DFT results

At the RPBE level, P substituting for Co at the coincidence interface of Si-terminated CoSi2(111) with N-terminated wurtzite AlN(000-1) (areal solute density 1/1.10 nm⁻², commensurate 9:13 surface cells, θ = 13.9°, ε(AlN) = 0.7%, 0.7%) (remark: not checked against measurements; an idealized interface, with no sites tried inside the AlN) shows a segregation energy from a substitutional site in bulk CoSi2 (negative if bound) (most stable site) of -0.45 eV.